Computed values

r2SCAN+rVV10 run on α-cristobalite SiO2(101) with 4.9 single silanols per nm², band of the Si-O stretch of OH bonded to Si (one mode per cell) at the reacting site after the step B-O-H* + Hf(NMe2)4 → B-O-Hf(NMe2)3* + HNMe2 (earlier: BCl3 binds at O-H and loses Cl as HCl, then H2O replaces the grafted group's Cl with OH, releasing HCl (twice)), 1.6 nm² cell (remark: the product may have lower forms) finished: mean length of the stretching bonds = 1.608 Å, Cartesian force constant between the bond's two atoms (along the bond) = 29.4 eV/Å², share of the named motion in the band = 67 %